Computed values

An ordered monolayer of the phosphonic acid C12H27O3P (R-PO(OH)2 → RPO3H* + ½ H2, R = dodecyl) on bare Co(0001) (3.81 molecules per nm², 1 per cell) was studied in BEEF-vdW on rev-vdW-DF2 geometries (remark: not checked against measurements; uncertain by about 0.2 μB), where its change in the ferromagnetic slab's spin moment on coating equals 0.1 μB per molecule.